Ca2Rh6B (space group Fm-3m), (111) surface, 4.7 Å film by LDA → calculated E_gap 0.00 eV
Cd5ZnSe6 (space group P3m1, #156), neutral vacant Se site (Va_Se) (site 6 of 6), 36-atom supercell, elemental reference states by r2SCAN → energy of formation 3.15 eV
LiCu3ZrTe4 (space group P-43m, #215) by PBEsol0 → median optical transition energy 5.720 eV
Au3CuSn3 (space group R-3, #148) by r2SCAN → volume 22.1 A^3/atom
L12 AuCu3, Cu-site Zn (Zn_Cu), 1-in-24 replacement by BEEF-vdW → DOS near E_F (about ±0.4 eV) 0.301 states/eV per atom
Fe4CoAl2 (space group R-3m, #166), Al-site Pb (Pb_Al), 1-in-8 replacement by PBEsol+DMFT → largest persistent d-electron local moment in the paramagnet 1.974 μ_B, largest instantaneous d-electron local moment 2.402 μ_B
SrAgBi (space group F-43m, #216), (110)-oriented surface, slab thickness = 7.5 Å by HISS+SOC → ionization potential 3.96 eV
infinite-layer SrCuO2 (space group P4/mmm), Ti substituting for Cu, 1 in 8 by r2SCAN → DOS near E_F (about ±0.4 eV) 0.108 states/eV per atom, electron spin polarization in an energy window around E_F -27.39 %, total magnetic moment per cell 1.361 μ_B, maximum local spin moment 0.440 μ_B
RuCoNi (space group C2/m, #12), (100)-oriented surface, slab thickness = 20.9 Å by r²SCAN+rVV10 → work function φ 4.61 eV
HfZrAsP (space group P-6m2) by HSE06 → DOS near E_F (about ±0.4 eV) 0.234 states/eV per atom
Ga6Se5S, isolated sheet by HISS (remark: doubtful) → E_vac − E_CBM 3.30 eV
Cd5S4Se (space group I-4, #82), (100)-oriented surface, slab thickness = 9.3 Å by PBEsol → ionization potential 5.80 eV
Ti2NbMo3 (space group C2, #5) by LDA → DOS near E_F (about ±0.4 eV) 0.955 states/eV per atom
In6P5As (space group Pm, #6), P-site S (S_P) (site 2 of 5), 1-in-10 replacement by TPSS (remark: doubtful: it includes the strain energy of another functional's geometry) → energy of substitution 0.01 eV
MgLa2ZrO6 (space group P2_1/c, #14), Zr-site Sc (Sc_Zr), 1-in-4 replacement by r2SCAN → lattice parameter along the a axis 5.665 angstrom, unit-cell parameter b 5.774 angstrom, unit-cell parameter c 9.832 angstrom, mean dopant–neighbour distance over the 6 closest atoms 2.097 angstrom, lattice volume change on a per-atom basis -0.542 %
InGaSe2 (space group P-6m2, #187), Ga-site Pb (Pb_Ga) (next to 1 In and 3 Se), 1-in-12 replacement by LDA (remark: doubtful) → total magnetic moment per cell 0.333 μ_B, maximum local spin moment 0.085 μ_B
Co2GeSi (space group R3, #146), Ge-site Zn (Zn_Ge) (site 2 of 2), 1-in-8 replacement by PBEsol → calculated occupied-unoccupied gap 0.000 eV
Ti4Cu2O (space group Fd-3m, #227), Cu-site Zn (Zn_Cu), 1-in-8 replacement by r2SCAN → DOS near E_F (about ±0.4 eV) 0.649 states/eV per atom, electron spin polarization in an energy window around E_F -18.50 %, total magnetic moment per cell 7.192 μ_B, maximum local spin moment 0.481 μ_B
HgGaSbTe (space group R3m), (11-20) surface, 11.1 Å film by r²SCAN+D3(BJ) → E_vac − E_CBM 4.05 eV
TlAsTe2 (space group R3m, #160), neutral Cu at an interstitial site (Cu_i), supercell of 28 atoms by r2SCAN → calculated maximum gap around the Fermi energy 0.525 eV, calculated occupied-unoccupied gap 0.000 eV [experiment: undoped TlAsTe2 (amorphous): optical gap 0.62 eV (300 K)]
β-platinum dioxide (space group Pnnm, #58), (100)-oriented surface, slab thickness = 13.4 Å by HISS → E_vac − E_CBM 6.95 eV
TlGeF2Br (space group P-1, #2) by BEEF-vdW → calculated maximum gap around the Fermi energy 3.173 eV, calculated occupied-unoccupied gap 3.173 eV
Li3AlGa2S6 (space group Cm, #8) by SevenNet-l3i5 (machine-learned potential) → enthalpy of formation -0.97 eV atom⁻¹
Cs3AuGe4 (space group Pmmn, #59), (100)-oriented surface, slab thickness = 7.1 Å by r²SCAN+D3(BJ) → ionization potential 2.33 eV
K3ZrTa2O9 (space group P-3m1, #164), neutral vacant Ta site (Va_Ta), supercell of 30 atoms by HSE06 → DOS near E_F (about ±0.4 eV) 0.207 states/eV per atom
KRuO3 (space group P2_1/c, #14), (010)-oriented surface, slab thickness = 8.2 Å by WC → calculated E_gap 0.27 eV
Sc2Mo2BC2 (space group P1, #1) by PBEsol → enthalpy of formation -0.40 eV atom⁻¹
Zr2TiSi2 (space group P4/mbm, #127), (100)-oriented surface, slab thickness = 6.8 Å by r2SCAN → work function φ 3.46 eV
RbSrSb (space group P4/nmm), (100) surface, 8.4 Å film by LDA → ionization potential 3.46 eV
CaY5Se6 (space group C2/m, #12) by PET-OMat-S (machine-learned potential) → VRH shear modulus G 25.69 GPa, E_VRH 68.69 GPa, Voigt-Reuss-Hill Poisson ratio ν_VRH 0.337, aggregate compressional wave velocity V_P 4.371 km s⁻¹, polycrystalline shear wave velocity 2.167 km s⁻¹, θ_D^el 250.2 K
TaNbNi2 (space group Imma) by PBEsol → aggregate compressional wave velocity V_P 5.288 km s⁻¹, polycrystalline shear wave velocity 2.572 km s⁻¹, θ_D^el 356.2 K
AgSn5 (space group Cmmm, #65) by MS-B86bl (remark: doubtful: it includes the strain energy of another functional's geometry) → enthalpy of formation 0.05 eV atom⁻¹